Computed values

r²SCAN+rVV10 run on a CuInP2S6-type monolayer of CuInP2Se6, uniform polarization reversal at fixed lattice, starting with the dipole pointing up, s is the path length over all atoms (remark: not checked against measurements) finished: energy relative to the start at s = 0.28 Å = 20.6 meV per 10-atom cell, energy relative to the start at s = 0.55 Å = 57.6 meV per 10-atom cell, energy relative to the start at s = 0.83 Å = 89.9 meV per 10-atom cell, energy relative to the start at s = 1.09 Å = 109.3 meV per 10-atom cell, energy relative to the start at s = 1.38 Å = 115.2 meV per 10-atom cell